First-principles data

crystal & space group & system & theory & surface formation energy [J/m^2] \\
\hline
NaAlPo2 & I-42d & (101) surface & r²SCAN & 0.25 \\